First-principles data

Fe7Ni [Cmmm] by WC => electronic DOS in a window of about ±0.2 eV centered on the Fermi energy 1.011 states/eV per atom, spin polarization near the Fermi level 20.49 %, highest spin moment of any atom 2.326 Bohr magnetons
La2CuO4 [I4/mmm], on the lattice of Gd2CuO4 by r2SCAN-L => electronic DOS in a window of about ±0.2 eV centered on the Fermi energy 0.121 states/eV per atom